[r²SCAN] Sr2In3N2 (I4/mmm): ΔE_f = -0.47 eV per atom
[r2SCAN+rVV10] Ag2Bi2O3 (P1): ΔE_f = -0.89 eV per atom
[r2SCAN+U] AlRuVO5 (Cc): ΔE_f = -2.28 eV per atom
[r2SCAN+rVV10] MoNSeO7 (P-1): ΔE_f = -1.09 eV per atom